Calculated properties

formula; system; functional; remark; relative energy ΔE of the reactant complex (free gas + empty glass = 0) [eV]
porous organosilicate glass (SiCOH) with two methyl groups to three Si (modelled as Si27C18O45H54); reaction Si-CH3 + HBr → Si-Br + CH4 of one molecule with one Si-CH3 bond, at one 1.84 Å bond picked for a low product, with the attacked Si bonded to 3 O and 1 C, and the leaving C to 3 H and 1 Si at angles of 110°, 111° and 111° to the bond; rev-vdW-DF2 on r2SCAN+rVV10 geometries; "not checked against measurements; the glass is a bond-switching model"; -0.22
hydrogenated amorphous SiC with 42 atomic percent hydrogen (simulated as Si40C44H60); reaction Si-Si + CH3OH → Si-OCH3 + H-Si of one molecule with one Si-Si bond, for one 2.4 Å Si–Si bond giving a low transition state and a low product, where the attacked Si has 3 C and 1 Si nearest neighbours and the leaving Si has 3 C and 1 Si at 96°, 101° and 118° to the bond; r2SCAN+rVV10; "not checked against measurements; the glass is a bond-switching model"; -0.49
organosilicate glass (SiCOH) with CH3/Si = 1 (Si22C22O33H66 model); reaction Si-CH3 + CH3OH → Si-OCH3 + CH4 of one molecule with one Si-CH3 bond, for one 1.85 Å Si–C bond selected for low transition-state energy, attacked Si coordinated by 2 O and 2 C, leaving C by 3 H and 1 Si, at 111°, 111° and 112° to the breaking bond; PBE0-D3(BJ) on r2SCAN+rVV10 geometries; "not checked against measurements; the glass is a bond-switching model"; -0.31
amorphous phase of SnO2; reaction Sn-O + H2O → Sn-OH + H-O of one molecule with one Sn-O bond, for one 2.05 Å Sn–O bond chosen for its low-energy transition state, attacked Sn coordinated by 5 O, leaving O by 3 Sn, Sn–O–Sn angles 106° and 126° to that bond; PBE0-D3(BJ) on r2SCAN+rVV10 geometries; "not checked against measurements; a learned potential made the glass; other bonds change too; the search is unsure in glasses with a metal"; -0.83
amorphous phase of La2Si2O7; reaction Si-O + H2 → Si-H + H-O of one molecule with one Si-O bond, scission of one typical 1.61 Å bond, first shell of attacked Si: 4 O, of departing O: 1 Si + 2 La, O-centered angles involving this bond 100° and 143°; r2SCAN on r2SCAN+rVV10 geometries; "not checked against measurements; a learned potential made the glass; the search is unsure in glasses with a metal"; 0.82
a-SiOₓ (x = 1.5, Si44O66 model); reaction Si-O + HCl → Si-Cl + H-O of one molecule with one Si-O bond, one typical 1.63 Å bond, attacked Si coordination: 3 O + 1 Si, leaving O coordination: 2 Si, angle at leaving O: 146°; r2SCAN on r2SCAN+rVV10 geometries; "not checked against measurements; the glass is a bond-switching model"; 0.44
amorphous phase of As2Se3; reaction As-Se + HCl → As-Cl + H-Se of one molecule with one As-Se bond, one representative site, d(As–Se) = 2.41 Å, ∠As–Se–As = 93°, attacked As bound to 3 Se, leaving Se to 2 As; r2SCAN on r2SCAN+rVV10 geometries; "not checked against measurements; a learned potential made the glass"; 1.26
amorphous phase of GeS2; reaction S-S + CH3OH → S-OCH3 + H-S of one molecule with one S-S bond, one bond, 2.06 Å, low-TS site, attacked S: 1 S, 1 Ge, leaving S: 1 S, 1 Ge, at 100° to the bond; r2SCAN on r2SCAN+rVV10 geometries; "not checked against measurements; a learned potential made the glass"; -0.31
amorphous phase of Hf2Si2O5N2; reaction Si-N + H2 → Si-H + H-N of one molecule with one Si-N bond, at one 1.68 Å bond picked as typical, with the attacked Si bonded to 2 O and 2 N, and the leaving N to 2 Si and 1 Hf at angles of 126° and 134° to the bond; r2SCAN on r2SCAN+rVV10 geometries; "not checked against measurements; a learned potential made the glass; the search is unsure in glasses with a metal"; 1.04
amorphous SiOCN with 11 at.% H (Si40O40N18C10H14 model); reaction Si-C + HBr → Si-Br + H-C of one molecule with one Si-C bond, single representative site, bond length 1.86 Å, nearest neighbors 2 O, 1 N and 1 C for the attacked Si and 2 H and 2 Si for the leaving C, whose other bonds lie at 109°, 110° and 112° to the breaking bond; r2SCAN on r2SCAN+rVV10 geometries; "not checked against measurements; the glass is a bond-switching model"; -0.28
amorphous hydrogenated silicon carbonitride (a-SiCN:H) containing 21 at.% hydrogen (Si46N32C26H28 model); reaction Si-N + H2 → Si-H + H-N of one molecule with one Si-N bond, at one 1.84 Å bond picked for a low product, with the attacked Si bonded to 1 N and 3 C, and the leaving N to 3 Si at angles of 84° and 132° to the bond; rev-vdW-DF2 on r2SCAN+rVV10 geometries; "not checked against measurements; the glass is a bond-switching model; this glass's gap and easiest reactions may be those of defects"; -0.08
a-SiOC (9 at.% C, H-free, Si42C10O64 supercell); reaction Si-O + CH3OH → Si-OCH3 + H-O of one molecule with one Si-O bond, single site chosen for low product energy, bond length: 1.68 Å, attacked Si coordination: 3 O + 1 C, leaving O coordination: 2 Si, bond angle at that O: 125°; r2SCAN on r2SCAN+rVV10 geometries; "not checked against measurements; the glass is a bond-switching model"; -0.26